First-principles data

According to r2SCAN, monoclinic ScHf2Fe4Si4 in C2/m, no. 12 has a PDOS(E_F) of scandium 3d orbitals per eV per atom of Sc of 0.32, a PDOS(E_F) of hafnium 5d orbitals per eV per atom of Hf of 0.21, a PDOS(E_F) of iron 3d orbitals per eV per atom of Fe of 0.29 and a PDOS(E_F) of silicon 3p orbitals per eV per atom of Si of 0.072.

According to r2SCAN, monoclinic Tl2Ba2AgO6 in C2/m, no. 12 has a PDOS(E_F) of thallium 6s orbitals per eV per atom of Tl of 0.070, a PDOS(E_F) of thallium 6p orbitals per eV per atom of Tl of 0.025, a PDOS(E_F) of silver 4d orbitals per eV per atom of Ag of 0.26, a PDOS(E_F) of barium 5d orbitals per eV per atom of Ba of 0.007 and a PDOS(E_F) of oxygen 2p orbitals per eV per atom of O of 0.12.

According to r2SCAN, Ti2Cr3Si4 in P21/c has a PDOS(E_F) of titanium 3d orbitals per eV per atom of Ti of 0.57, a PDOS(E_F) of chromium 3d orbitals per eV per atom of Cr of 0.62 and a PDOS(E_F) of silicon 3p orbitals per eV per atom of Si of 0.068.

At the r2SCAN level, Zr4SiC2Sb in P-6m2 shows a PDOS(E_F) of zirconium 4d orbitals per eV per atom of Zr of 0.60, a PDOS(E_F) of silicon 3p orbitals per eV per atom of Si of 0.32, a PDOS(E_F) of carbon 2p orbitals per eV per atom of C of 0.084, a PDOS(E_F) of antimony 5s orbitals per eV per atom of Sb of 0.025 and a PDOS(E_F) of antimony 5p orbitals per eV per atom of Sb of 0.64.

According to r2SCAN, hexagonal YPdAs in P6_3mc, no. 186 has a PDOS(E_F) of yttrium 4d orbitals per eV per atom of Y of 0.25, a PDOS(E_F) of palladium 4d orbitals per eV per atom of Pd of 0.034, a PDOS(E_F) of arsenic 4s orbitals per eV per atom of As of 0.006 and a PDOS(E_F) of arsenic 4p orbitals per eV per atom of As of 0.027.

According to r2SCAN, MoCo5 in P-62m has a PDOS(E_F) of molybdenum 4d orbitals per eV per atom of Mo of 0.74 and a PDOS(E_F) of cobalt 3d orbitals per eV per atom of Co of 0.88.

According to r2SCAN, BaCa2Mg2Sn2 in R-3m has a PDOS(E_F) of barium 5d orbitals per eV per atom of Ba of 0.53, a PDOS(E_F) of calcium 3d orbitals per eV per atom of Ca of 0.15, a PDOS(E_F) of tin 5s orbitals per eV per atom of Sn of 0.012 and a PDOS(E_F) of tin 5p orbitals per eV per atom of Sn of 0.11.

According to r2SCAN, TbIrGe in Pnma has a PDOS(E_F) of terbium 5d orbitals per eV per atom of Tb of 0.35, a PDOS(E_F) of iridium 5d orbitals per eV per atom of Ir of 0.32, a PDOS(E_F) of germanium 4s orbitals per eV per atom of Ge of 0.028 and a PDOS(E_F) of germanium 4p orbitals per eV per atom of Ge of 0.22.

According to r2SCAN, hexagonal Gd3Mg3CuIn2 in P-62m, no. 189 has a PDOS(E_F) of gadolinium 5d orbitals per eV per atom of Gd of 0.77, a PDOS(E_F) of gadolinium 4f orbitals per eV per atom of Gd of 0.025, a PDOS(E_F) of copper 3d orbitals per eV per atom of Cu of 0.035, a PDOS(E_F) of indium 5s orbitals per eV per atom of In of 0.013 and a PDOS(E_F) of indium 5p orbitals per eV per atom of In of 0.46.

At the r2SCAN level, tetragonal ScTi2Ru3 in P4/mmm, no. 123 shows a PDOS(E_F) of scandium 3d orbitals per eV per atom of Sc of 0.27, a PDOS(E_F) of titanium 3d orbitals per eV per atom of Ti of 0.26 and a PDOS(E_F) of ruthenium 4d orbitals per eV per atom of Ru of 0.15.

According to r2SCAN, cubic ZrRhPdGa in F-43m, no. 216 has a PDOS(E_F) of zirconium 4d orbitals per eV per atom of Zr of 0.63, a PDOS(E_F) of rhodium 4d orbitals per eV per atom of Rh of 0.80, a PDOS(E_F) of palladium 4d orbitals per eV per atom of Pd of 0.39, a PDOS(E_F) of gallium 4s orbitals per eV per atom of Ga of 0.044 and a PDOS(E_F) of gallium 4p orbitals per eV per atom of Ga of 0.55.

At the r2SCAN level, tetragonal La5AgIn4 in P4/mmm, no. 123 shows a PDOS(E_F) of lanthanum 5d orbitals per eV per atom of La of 0.75, a PDOS(E_F) of lanthanum 4f orbitals per eV per atom of La of 0.084, a PDOS(E_F) of silver 4d orbitals per eV per atom of Ag of 0.044, a PDOS(E_F) of indium 5s orbitals per eV per atom of In of 0.033 and a PDOS(E_F) of indium 5p orbitals per eV per atom of In of 0.31.